Calculated properties

In2AlSb3 (space group C2221) by PET-OMAD-S+D3(BJ) (machine-learned potential) -> bulk modulus B 49 GPa
TaMoS4 (space group P-6m2) by rev-vdW-DF2 -> DOS within ~0.2 eV of EF 0.394 states/eV per atom
LuYAl2O6 (space group P4/mmm), at 1.5 GPa by GGA-PBEsol -> volume change -0.677 %
PdNi5 (space group P-6m2) by revPBE (remark: doubtful: it includes the strain energy of another functional's geometry) -> ΔEf 0.07 eV per atom
SnSe, atomically thin sheet by HSE03 -> calculated smallest direct gap 0.962 eV
Ca4V2O7 (space group Cmce) by PBE+U -> total magnetic moment per atom 0.00 μ_B/atom
HfTiMo2Si4 (space group Pm) by r²SCAN -> DOS within ~0.2 eV of EF 0.628 states/eV per atom
Pb2TiCrO6 (space group P4/mmm) by LDA (remark: doubtful: it includes the strain energy of another functional's geometry) -> ΔEf -2.24 eV per atom